Computed values

Crystal; Case; Method; Remark; Result
Si(001)-2×1, otherwise covered with H, at +1.5% in-plane strain; "reaction Cl* + H* → HCl(g) (recombinative desorption; both atoms leave one Si atom) with both atoms from the first of two neighbouring top atoms that aren't dimerised (SiH-Cl and SiH-H), 2.44 nm² cell"; rev-vdW-DF2//r²SCAN+rVV10; r2SCAN+rVV10 missed its lab check on barriers; "activation barrier 2.46 eV; reverse barrier (from the adsorbed products) 0.45 eV"
TiN(111) with a full monolayer of O at the next-layer N lattice sites and 1/3 ML H bonded to O; reaction O-H* + Ru(EtCp)2 → O-Ru(EtCp)* + EtCpH (Ru(EtCp)2 = bis(ethylcyclopentadienyl)ruthenium), 0.93 nm² cell; rev-vdW-DF2//r²SCAN+rVV10; "r2SCAN+rVV10 missed its lab check on barriers; a higher saddle may lie on the way; crowded by its periodic images; the path was followed in a higher electronic state; the saddle covers only part of the step"; "activation barrier (from the adsorbed state) 2.18 eV; transition-state energy (relative to the separated reactants) 1.05 eV"
bare W(110); reaction SiMe(NMe2)3 → SiMe(NMe2)2* + NMe2* (SiMe(NMe2)3 = tris(dimethylamino)(methyl)silane), 1.13 nm² cell; r²SCAN+rVV10; this method missed its lab check on barriers; "activation barrier (from the adsorbed state) 0.05 eV; transition-state energy (relative to the separated reactants) -1.93 eV"
H-terminated Ge(001)-(2×1); "reaction SiH2Cl2(g) + H* → SiH2Cl* + HCl(g) (exchange with a surface group; the two bonds swap partners) at a surface Ge atom, 2.56 nm² cell"; HSE06-D3(BJ)//r²SCAN+rVV10; not checked against measurements; "activation barrier (from the adsorbed state) 1.69 eV; transition-state energy (relative to the separated reactants) 1.25 eV; reverse barrier (from the adsorbed products) 1.19 eV; overall barrier (largest rise from any state to a later one, desorption included) 1.69 eV"
a-Si2N2O with NH2, OH and NH surface densities of 1.7, 3.4 and 3.4 nm⁻²; "reaction Ru(tmm)(CO)3 → RuC7H6O3* (in which the surface's Si-N bond parts; Ru(tmm)(CO)3 = tricarbonyl(trimethylenemethane)ruthenium), 1.18 nm² cell"; optB88-vdW//r²SCAN+rVV10; "r2SCAN+rVV10 missed its lab check on barriers; its edge-sharing tetrahedra may be unusually reactive; one patch of a glass that a learned potential made; the slab has a lower form"; "activation barrier (from the adsorbed state) 2.15 eV; transition-state energy (relative to the separated reactants) 1.29 eV"
amorphous InGaZnO4 with 6.9 OH per nm²; "reaction O-[C3H9Si]* + Ru(EtCp)2 → O-Ru(EtCp)* + [C3H9Si]EtCp (Ru(EtCp)2 = bis(ethylcyclopentadienyl)ruthenium) at a full inhibitor layer of (dimethylamino)trimethylsilane (bound by SiMe3(NMe2) + H* → SiC3H9* + C2H7N; 3.4 per nm²), 1.16 nm² cell"; r²SCAN+rVV10; "not checked against measurements; crowded by its periodic images; from a constrained structure, not a true saddle; one patch of a glass that a learned potential made; the slab has a lower form"; activation barrier (from the adsorbed state) 6.24 eV
OH-terminated SiO2(101) (α-cristobalite, single silanols, 4.9 OH nm⁻²); "etch step (*O)2SiF2 + SF4(g) → (*O)SiF3 + *OSF3 (SF4 breaking the Si-O back bond; once the site has reacted with 1 HF), 1.63 nm² cell"; RPBE//r²SCAN+rVV10; r2SCAN+rVV10 missed its lab check on barriers; "activation barrier (from the adsorbed state) 1.72 eV; transition-state energy (relative to the separated reactants) 1.81 eV; reverse barrier 0.36 eV; overall barrier (largest rise from any state to a later one) 1.81 eV"
hydroxylated monoclinic-phase ZrO2 (-111), bridging OH site density 4.5 per nm²; reaction O-H* + AlMe2Cl → O-AlMeCl* + CH4 (first ligand exchange), 1.33 nm² cell; HSE06-D3(BJ)//r²SCAN+rVV10; "r2SCAN+rVV10 missed its lab check on barriers; a lower path may exist"; "activation barrier (from the adsorbed state) 0.67 eV; transition-state energy (relative to the separated reactants) -2.18 eV; reverse barrier (from the adsorbed products) 1.69 eV"
amorphous Al2O3 with 7.2 OH per 100 Å² of surface; reaction SiH2Cl2 → SiH2Cl* + Cl*, 1.11 nm² cell; HSE06-D3(BJ)//r²SCAN+rVV10; "r2SCAN+rVV10 missed its lab check on barriers; includes a surface proton's move; one patch of a glass that a learned potential made; other bonds change too; the slab has a lower form"; activation barrier (from the adsorbed state) 0.54 eV
otherwise H-covered 4H-SiC(000-1) with bilayer steps; "reaction SiH2(g) → SiH2* (addition to dangling bonds; the Si atom bridges the two sites) at two neighbouring atoms of a step's edge (bare Si and bare Si), 2.62 nm² cell"; rev-vdW-DF2//r²SCAN+rVV10; "r2SCAN+rVV10 missed its lab check on barriers; a spin crossing wasn't calculated; the saddle may be that of another motion"; "activation barrier (from the adsorbed state) 0.03 eV; reverse barrier 1.63 eV"
bare Ru(0001) surface; "reaction Ru(C6H6)(chd) → C12H13Ru* + H* (by C-H scission; Ru(C6H6)(chd) = (benzene)(1,3-cyclohexadiene)ruthenium), 1.01 nm² cell"; rev-vdW-DF2//r²SCAN+rVV10; "r2SCAN+rVV10 missed its lab check on barriers; crowded by its periodic images; the adsorbed molecule has a nearly broken bond"; activation barrier (from the adsorbed state) 0.81 eV
amorphous SiO2 with one OH group to six Si (modelled as Si36O75H6); reaction Si-OH + HCl → Si-Cl + H2O of one molecule with one Si-OH bond, at the bond with the lowest transition state found; PBE0-D3(BJ) on r²SCAN+rVV10 geometries; "barely checked against measurements; the glass is a bond-switching model; probably about 0.2 eV too low, to judge by coupled cluster on molecules"; activation barrier (from the molecule's lowest state beside the bond) 0.93 eV
H-terminated Si0.5Ge0.5(001)-(2×1) apart from the reaction site, pseudomorphically strained to Si (−2.0%); reaction SiHCl3(g) → SiHCl2* + Cl* (dissociative adsorption) at the two atoms of one dimer (bare Ge and bare Ge), 2.36 nm² cell; RPBE//r²SCAN+rVV10; "r2SCAN+rVV10 missed its lab check on barriers; one random arrangement of the alloy"; "activation barrier (from the adsorbed state) 0.48 eV; transition-state energy (relative to the separated reactants) 0.75 eV; reverse barrier 1.40 eV; overall barrier (largest rise from any state to a later one) 0.75 eV"
β-Si3N4(0001), surface coverage 6.0 NH2 nm⁻² and 6.0 NH nm⁻²; "reaction N-W(NtBu)2(NMe2)* + NH3 → N-W(NtBu)2(NH2)* + HNMe2 (co-reactant's ligand exchange; following N-H* + W(NtBu)2(NMe2)2 → N-W(NtBu)2(NMe2)* + HNMe2; the grafted W is bonded to one NH of the surface), 1.50 nm² cell"; r²SCAN+rVV10; this method missed its lab check on barriers; "activation barrier (from the adsorbed state) 1.07 eV; transition-state energy (relative to the separated reactants) 0.71 eV; reverse barrier (from the adsorbed products) 0.85 eV; overall barrier (largest rise from any state to a later one, desorption included) 1.07 eV"
clean InN(10-10) surface; "reaction SiH4(g) → SiH3* + H* (dissociative adsorption; SiH3 goes to the N atom and H to the In atom) at two bonded surface atoms (bare In and bare N), 1.61 nm² cell"; RPBE//r²SCAN+rVV10; r2SCAN+rVV10 missed its lab check on barriers; "activation barrier (from the adsorbed state) 0.21 eV; transition-state energy (relative to the separated reactants) 0.28 eV; reverse barrier 2.00 eV; overall barrier (largest rise from any state to a later one) 0.28 eV"
AlN(0001) with 3/4 ML NH2 and 1/4 ML NH3 on the top-layer Al atoms; reaction N-H* + HfCpCl3 → N-Hf(C5H5)Cl2* + HCl (HfCpCl3 = trichloro(cyclopentadienyl)hafnium), 1.00 nm² cell; ωB97M-V//r²SCAN+rVV10; "r2SCAN+rVV10 missed its lab check on barriers; the polar slab has an unscreened field"; "activation barrier (from the adsorbed state) 1.06 eV; transition-state energy (relative to the separated reactants) 0.31 eV"
Re(0001) bearing 1.0 terrace F per nm²; etch step *ReF4 + *F → ReF5(g) (the Re is an adatom, and takes F from the terrace), 1.05 nm² cell; r²SCAN+rVV10; "not checked against measurements; a higher saddle may lie on the way"; "activation barrier 0.76 eV; reverse barrier (from the adsorbed products) 0.16 eV"
bare Mo(110) surface; reaction butanal → C4H7O* + H* (by C-H scission), 1.12 nm² cell; optB88-vdW//r²SCAN+rVV10; r2SCAN+rVV10 missed its lab check on barriers; "activation barrier (from the adsorbed state) 0.30 eV; transition-state energy (relative to the separated reactants) -1.96 eV"
hydroxylated monoclinic-phase HfO2 (001), bridging OH site density 7.6 per nm²; reaction O-H* + Sn(NMe2)4 → O-Sn(NMe2)3* + HNMe2 (first ligand exchange), 1.06 nm² cell; rev-vdW-DF2//r²SCAN+rVV10; "r2SCAN+rVV10 missed its lab check on barriers; a barrierless path may exist; crowded by its periodic images"; "activation barrier (from the adsorbed state) 0.01 eV; transition-state energy (relative to the separated reactants) -1.66 eV; reverse barrier (from the adsorbed products) 0.18 eV"
clean Si(001)-2×1, strained by −3.0% in its plane; reaction Sb (adatom) + Si (top layer) → Sb (top layer) + Si (adatom) (an adatom's exchange into the top layer), 2.22 nm² cell; RPBE//r²SCAN+rVV10; not checked against measurements; "activation barrier 1.04 eV; reverse barrier 1.17 eV"
α-AlF3 (11-20) surface; ligand transfer F* + Sn(acac)2 → acac* + SnF(acac), which hands acac to a top Al atom (originally bonded to 5 F), 1.39 nm² cell; RPBE//r²SCAN+rVV10; "r2SCAN+rVV10 missed its lab check on barriers; a higher saddle may lie on the way; a lower path may exist; the saddle may be that of another motion"; "activation barrier (from the adsorbed state) 0.77 eV; transition-state energy (relative to the separated reactants) 0.61 eV; reverse barrier (from an intermediate) 0.70 eV"
otherwise clean GaN(10-10); "reaction N2H4(g) + H* → N2H3* + H2(g) (exchange with a surface group; the molecule's H atom bonds to the surface group's H atom, and the rest of the molecule stays on the surface) at a surface Ga atom, 1.32 nm² cell"; rev-vdW-DF2//r²SCAN+rVV10; "not checked against measurements; the barrier may be largely the molecule's release from another site"; "activation barrier (from the adsorbed state) 2.05 eV; transition-state energy (relative to the separated reactants) 0.04 eV; reverse barrier (from the adsorbed products) 1.27 eV"